Calculated properties

ClPtTe (P2_1/c, #14), treated as non-magnetic
functional: r2SCAN+D4
formation energy: -0.50 eV/atom